Calculated properties

DFT (PBE) gives the (001) surface of rock-salt RbF (Fm-3m) (11.5 Å film) a calculated smallest valence-to-conduction band gap at the same k-point of 4.840 eV. As measured, bulk RbF (NaCl structure, Fm-3m) has a band gap of 10.35 eV.

r2SCAN+rVV10 predicts that a two-dimensional structure of AsI6Sb (R3) (2 layers) has a calculated smallest valence-to-conduction band gap at the same k-point of 2.278 eV.

HSE06@PBE predicts that the (111) face of K2PdCl6 (dipotassium hexachloropalladate) (Fm-3m) (5.7 Å film) has a calculated smallest valence-to-conduction band gap at the same k-point of 2.743 eV.

MS2 predicts that zinc-blende gallium mononitride has a calculated smallest valence-to-conduction band gap at the same k-point of 1.879 eV. Experiment gives it a band gap of 3.3 eV (zincblende, low temperature).